DFT results

When La incorporated on the Zr sublattice complexed with N incorporated on the O sublattice in m-ZrO2 (charge -1, spin 1/2, on the O site with 4 Zr at a mean 2.21 Å, about C1 symmetry, nucleus: N with 3 Zr at 2.19 to 2.28 Å and 1 La at 2.44 Å, part of the defect and with the most spin) is calculated with HSE06 (remark: this charge is never the stable one), the smallest-magnitude principal value of the ¹⁴N hyperfine tensor is -17.7 MHz, the intermediate-magnitude principal value of the ¹⁴N hyperfine tensor is -18.4 MHz, the largest-magnitude principal component of the nitrogen-14 hyperfine interaction is 91.9 MHz and the core contribution to A_iso(¹⁴N) is -37.6 MHz.

When the band of the bend of OH bonded to two Al (the highest in wavenumber of 4 such; one mode per cell) at the reacting site after the step O-SiMe3* + AlMe3 → O-AlMe2* + SiMe4 (earlier: SiMe3(NMe2) binds at O-H and loses NMe2 as HNMe2) on surface-hydroxylated α-Al2O3(0001) with bridge-bonded OH at an areal density of 15.3 nm⁻² (computational cell 1.4 nm² in area) is calculated with PBEsol (remark: not checked against measurements; the product may have lower forms), the infrared intensity I_⊥ (per cell, field perpendicular to the surface plane) is 2.2 km/mol.

When an N dangling bond (backed by two Si and one Ga) with O in place of the N near the interface of Si3N4 on the polar faces of Al0.25Ga0.75N (1.1 Å into the amorphous Si3N4 from interface 1, the metal face, (0001), of Al0.25Ga0.75N against Si3N4) is calculated with r2SCAN (remark: one site in one model; shallow levels aren't counted), the thermodynamically stable charge state for all Fermi levels in the Al0.25Ga0.75N gap is 0.00 e.

When CH2C(O)CHC(CH)O* + O* -> CHC(O)CHC(CH)O* + OH* on Ir (100) is calculated with RPBE//rev-vdW-DF2, the E_a relative to separately adsorbed reactants is 1.26 eV.

We ran RPBE//r2SCAN+rVV10 on the ligand transfer F* + SiCl3(CH3) → Cl* + SiFCl2(CH3), which hands Cl to a top Li atom (originally bonded to 5 F) on LiF (100) surface (periodic surface cell, 1.18 nm² in area) (remark: r2SCAN+rVV10 missed its lab check on barriers; a lower path may exist; the product has a lower form) and found that its effective activation energy E_a,eff (largest uphill climb from any state to a later one, desorption included) is 1.22 eV.

We ran HSE06-D3(BJ)//r2SCAN+rVV10 on the etch step (*Ge)3GeCl + HF(g) → (*Ge)2GeClF + *GeH (HF breaking the Ge-Ge back bond) on mono-H-terminated Ge(111), one H per top-layer Ge (periodic surface cell, 1.25 nm² in area) (remark: r2SCAN+rVV10 missed its lab check on barriers) and found that its intrinsic activation energy (relative to the adsorbed reactant) is 2.39 eV, its ΔE_TS (relative to the separated reactants) is 2.11 eV and its reverse reaction barrier is 1.38 eV.

When an intermediate of the gas-phase protolysis TiCpCl3 + N2H4 → Ti(NH2NH)CpCl2 + HCl (singlet state, with the old H-N and the new Ti-N as its only reacting bonds) is calculated with ωB97M-V//ωB97X-D3(BJ) (remark: not checked against measurements), the ΔH_298 with respect to the isolated reactants is -23.1 kJ mol⁻¹.

We ran r2SCAN with semicore states on an O atom (bonded to 3 Ga at 1.91 to 1.93 Å) in amorphous GaZnO_x (Ga/Zn = 2/1) (non-defective cell, melt-quench realization 8) (remark: such values missed their lab check; a learned potential made the glass) and found that its ¹⁷O quadrupolar coupling constant C_Q is 6.28 MHz.

When WS2 in P63/mmc (2H, relaxed (pure) shear in the (0001)[1-100] system) is calculated with r2SCAN+rVV10, the lowest vibrational frequency of a small supercell strained 5.2% in shear (rigid translations removed, imaginary shown as negative) is 0.54 THz.

We ran rev-vdW-DF2 on the band of the Si-H stretch of SiH bonded to three Si (one mode per cell) beside the reacting site before the step SiH2Cl2(g) → SiH2Cl* + Cl* (at two neighbouring top atoms (bare Si and bare Si)) on otherwise H-covered Si(111) (1.2 nm² cell) and found that its average bond length for the stretching mode is 1.508 angstrom.

We ran r2SCAN on r2SCAN+rVV10 geometries on a Si atom (bonded to 3 H and N; one of 3 alike) of intact adsorbed trisilylamine on clean (101) face of TiO2 in the anatase structure (surface concentration Γ = 0.86 nm⁻²) (remark: at best metastable, as a reacted form is lower) and found that its atoms-in-molecules (AIM) charge on Si in the ground state is 2.74 e, its final-state Bader charge of Si, including the core-hole charge is 2.12 e, its Bader electrons gained by the adsorbate upon core-hole creation (overestimates the charge transfer) is 0.12 and its peak-to-peak variation of the initial-state silicon 2p3/2 shift among like atoms is 0.29 eV.

We ran RPBE//rev-vdW-DF2 on AlF_ads + H_ads → Al_ads + HF_ads on the (100) surface of rhodium (remark: this method puts whole depositions too far uphill) and found that its reaction energy with each species adsorbed separately is 2.07 eV.

We ran r2SCAN ΔSCF on r2SCAN+rVV10 geometries on a Cl atom (in CH3AlCl; bonded to Al, and to La of the surface; accepting 2 H bonds from O) of the adsorbed product of the step O-H* + AlMe2Cl → O-AlMeCl* + CH4 on hydroxylated hexagonal La2O3(0001), with 10.0 OH per nm² (coverage 0.83 per nm²) (remark: not checked against measurements; one of several forms of this termination; the surface is metastable, as it has a lower form; the product may have lower forms) and found that its initial-state part of the Cl 2p3/2 shift (relative to Cl bonded to Al in gaseous AlMe2Cl) is -1.13 eV.

When Ir incorporated on the Cd sublattice in CdTe is calculated with HSE06 (remark: spin-orbit coupling matters here, and is left out; less sure for a partly filled d or f shell; a charge may not be stable), the double donor level (+/2+) above E_v is 0.14 eV, the double donor level (+/2+) below E_c is 1.44 eV, the donor level (0/+) above E_v is 0.20 eV and the donor level (0/+) below E_c is 1.38 eV.

When a Zn atom (bonded to 5 O; 3.45 Å from the defect) at interstitial H (charge -1; as H on metal; nearest metals Ga at 1.7 Å, Ga at 1.9 Å, Ga at 2.8 Å, Ga at 2.9 Å and In at 3.3 Å) in amorphous In-Ga-Zn oxide (In:Ga:Zn = 3:2:1) is calculated with r2SCAN (remark: not checked against measurements; a learned potential made the glass; usually not the lowest form at this charge; without the cell's charged background, about 0.2 eV higher per unit of positive charge; with the core hole its sign may differ), the initial-state zinc 1s core-electron binding energy minus its mean value in the film without defects is -0.20 eV and the Zn 1s binding energy shift in the initial-state approximation, relative to the same atom without the defect is -0.03 eV.

We ran PBE0-D3(BJ)/SMD//B3LYP-D4 on the aqueous cleavage of the Si-O bond of Si-OH at a corner of the cage Si4O6, whose other corners bear H (a cluster model of SiO2) by H3PO4 (3 additional explicit H₂O, etchant at 1 mol L⁻¹, associative reaction path) (remark: this method missed its lab check) and found that its free energy of the pre-reaction complex with respect to the isolated reactants at 25 °C is 3.1 kJ mol⁻¹, its ΔG of TS1 for Si-O bond formation at 25 °C with respect to the separate reactants is 40.0 kJ mol⁻¹ and its Gibbs free energy at 25 °C of adduct intermediate Int1 referenced to the infinitely separated reactants is 32.5 kJ mol⁻¹.

We ran DD-PBE0 on HSE06 geometries on Cu on Ge's site in rutile GeO2 in P42/mnm (charge +1, spin 2, about C2v symmetry, nucleus: O with 2 Ge at 1.86 Å and 1 Cu at 1.94 Å, 1.94 Å from the atom with the most spin, mean of 2 alike) and found that its isotropic ¹⁷O hyperfine constant A_iso is -20.4 MHz, its axial component of the ¹⁷O hyperfine tensor, (A∥ − A_iso)/2 is -5.71 MHz, its eQV_zz/h at the ¹⁷O nucleus is 8.29 MHz and its site spin magnetisation (Voronoi-cell integration) is 0.153 electrons.

We ran ωB97M-V//r2SCAN+rVV10 on the reaction Hf* + 4 F* + 3 SiI4(g) → HfFI3(g) + 3 SiFI3(g) at the added Hf atom (originally bonded to 6 F) on HfF4(100) with one added HfF4 unit (1.52 nm² cell) (remark: r2SCAN+rVV10 missed its lab check on which materials etch) and found that its energy of the overall reaction per atom removed is 1.45 eV.

We ran PBEsol ΔSCF on HSE06 geometries on an In atom (bonded to 4 O at 2.08 to 2.29 Å and 1 In at 3.00 Å; 2.0 Å from the defect's centre; 6.0 Å into the amorphous InGaZnO4 from the other interface) at an O vacancy (charge 0; 6.4 Å into the amorphous InGaZnO4 from the interface) in a stack of amorphous Al2O3 film on amorphous InGaZnO4 (remark: atoms' shifts narrowly missed their lab check; one small model of the interface) and found that its In 3d chemical shift from the average binding energy in the bulk-like region of the amorphous InGaZnO4 in the absence of the defect is -0.25 eV, its initial-state (IS) core-level shift ΔE_IS of In 3d, with the mean binding energy inside the defect-free amorphous InGaZnO4 taken as zero is 0.34 eV and its final-state contribution to the In 3d core-level shift relative to the mean line inside defect-free amorphous InGaZnO4 is -0.59 eV.

We ran r2SCAN-D4/SMD//B3LYP-D4 on aqueous-phase oxidation by H2O2 of the Si-H bond in silicon modeled as a SiH(SiH3)2-H cluster (no supplementary explicit waters, 1 mol·L⁻¹ etchant, one-step oxidation pathway) (remark: this method missed its lab check; the change with temperature is unreliable; another saddle is lower in this method) and found that its log₁₀(k_TST/s⁻¹) per bond (80 °C, [etchant] = 1 M) is -10.4.

We ran r2SCAN molecular dynamics on one impact of a neutral 50 eV Ar atom on bare monoclinic HfO2(-111) (incident at 75° from the normal, on a line that passes 0.52 Å from O at the top and 1.84 Å from Hf 0.9 Å below the top, slab at 0 K, depths below the host's highest atom, negative above it) (remark: one trajectory, not a mean) and found that its depth z of the projectile 25.9 fs into the simulation is -1.92 angstrom, its depth z of the projectile 30.1 fs into the simulation is -1.75 angstrom, its depth z of the projectile 46.9 fs into the simulation is -1.13 angstrom, its depth z of the projectile 57.9 fs into the simulation is -0.90 angstrom, its depth z of the projectile 61.3 fs into the simulation is -0.93 angstrom and its depth z of the projectile 86.9 fs into the simulation is -1.91 angstrom.

We ran rev-vdW-DF2 on acetic acid adsorbed on bare Cu(110) (coverage 0.93 per nm², intact) (remark: the same calculation in r2SCAN+rVV10 missed its lab check) and found that its binding energy to the surface (negative if bound) is -0.72 eV.

We ran optB86b-vdW on r2SCAN geometries on Fe incorporated on the N sublattice in Ti2N in P42/mnm (remark: not checked against measurements) and found that its E_sol(Fe) vs. bulk Fe and N2 is 6.25 eV.

When an unsupported nanowire of diameter 0.46 nm with its axis along [0001], made of Re in P63/mmc (periodic cell containing 5 atoms) is calculated with r2SCAN, the bond deficit of the ideal cut normalised to the bulk bond count (r_cut = 3.29 Å) is 60 % and the fraction of undercoordinated atoms in the ideal bulk-cut structure is 100 %.

We ran LDA on an antiparallel bilayer of GaSe-type AlSe on ZrS2 sliding from AbC AccA to AbC BaaB stacking (bottom-up stacking notation, uppercase anions, strained into a commensurate 1×1 cell) (remark: not checked against measurements) and found that its τ_max out of AbC AccA stacking is 395 MPa.

When an O atom (of a hydroxyl; neighbours Zn at 2.02 Å (which has 4 O), Zn at 2.06 Å (4 O), In at 2.20 Å (5 O); H at 0.990 Å; 0.99 Å from the defect) at interstitial H (charge +1; as a hydroxyl; nearest metals Zn at 2.4 Å, Zn at 2.4 Å, Zn at 2.6 Å, Zn at 2.6 Å and In at 2.6 Å) in amorphous InZnO_x (In/Zn = 1/3) is calculated with r2SCAN (remark: not checked against measurements; a learned potential made the glass; without the cell's charged background, about 0.2 eV higher per unit of positive charge; with the core hole its sign may differ), the initial-state oxygen 1s core-electron binding energy minus its mean value in the film without defects is 1.12 eV and the O 1s binding energy shift in the initial-state approximation, relative to the same atom without the defect is 1.11 eV.

When the reaction O-H* + Si2Cl6 → O-Si(SiCl3)Cl2* + HCl (first ligand exchange; SiCl3 = trichlorosilyl) on amorphous InGaZnO4 with an areal OH density of 6.9 groups/nm² (slab model with a 1.16 nm² lateral cell) is calculated with rev-vdW-DF2//r2SCAN+rVV10 (remark: r2SCAN+rVV10 missed its lab check on barriers; a barrierless path may exist; a higher saddle may lie on the way; a lower path may exist; one patch of a glass that a learned potential made), the energy of the transition state above the separated reactants is -0.41 eV and the E_b,rev referenced to the adsorbed products is 0.71 eV.

When H2* dissociation to 2 H* on tetragonal-phase WSi2(112) (Si-terminated, 9.6 Cl/nm² precoverage) (slab area 1.24 × 10⁻¹⁴ cm² per cell) is calculated with RPBE//rev-vdW-DF2 (remark: the barrier may be far too high, as the path may not begin at the reactant's lowest pose; the saddle has no imaginary mode on a rigid slab; the surface itself rearranges; counts from the reactant's rearranged layer; the search may have missed a lower arrangement of the layer; may include a further rebuilding of the surface; DFT didn't follow the whole path; it binds differently on the clean surface), the ΔΔE_TS (covered − clean, each vs. gas phase) is 0.20 eV.

We ran HSE06 on r2SCAN+rVV10 geometries on an anatase TiO2 supercell of 16 formula units with 1 Zn and 2 Sb substituting for Ti (relaxed to zero stress, lowest-energy configuration sampled) (remark: the same calculation in r2SCAN+rVV10 missed its lab check; the rutile cell can't hold a distortion that may lower it; these methods wrongly put other TiO2 phases below rutile) and found that its energy relative to rutile is -36.8 meV per formula unit.

We ran r2SCAN on an interstitial Ag atom in phosphosilicate glass with P/Si ratio 1/8 (net charge 0, mean of per-cell minimum-energy sites) (remark: the glass is a bond-switching model) and found that its QTAIM charge of Ag is 0.12 e and its M_tot is 1 Bohr magnetons.

We ran rev-vdW-DF2 on the reaction Ru(CH3)Cl3* → RuCl3* + CH3* on Al/Ru-terminated RuAl(110) and found that its Ru–C distance in the transition state, breaking bond is 2.80 angstrom, its magnitude of the TS imaginary frequency with the slab atoms held fixed is 103 cm-1, its net adsorbate charge at the transition state from Bader analysis is -1.53 e and its ZPE correction to E_a,fwd is -0.05 eV.

We ran r2SCAN on HSE06 geometries on an interstitial Mo atom in GaN (charge +1, spin 1/2, about C3v symmetry, nucleus: Ga with 4 N at 1.93 to 1.95 Å, 3.78 Å from the atom with the most spin, mean of 3 alike) and found that its site spin magnetisation (Voronoi-cell integration) is 0.003 electrons.